First-principles data

Cs2RbKH4 [Cmmm, No. 65] | AM05 | ΔH_mix relative to Rb3KH4 (Cmmm) and Cs3KH4 (Cmmm): 10.56 meV per atom